Ta substituting for Sc at the Σ5 (310)[001] symmetric tilt grain boundary in L12 Al3Sc, substituting for Sc 3.7 Å from the boundary plane, one solute atom per 1.06 nm² / r2SCAN meta-GGA (remark: not checked against measurements) / E_seg relative to a substitutional site in bulk Al3Sc (negative if bound) -0.48 eV
Co substituting for Al at the Al3Sc(111)/N-terminated TiN(111) coincidence interface, solute at the most open of the Al sites, 0.87 nm² of interface per solute, matching 1:4 surface unit cells, rotated 0°, TiN at -3.4% and -3.4% strain / r2SCAN meta-GGA (remark: not checked against measurements; an idealized interface, with no sites tried inside the TiN) / E_seg relative to a substitutional site in bulk Al3Sc (negative if bound) -0.02 eV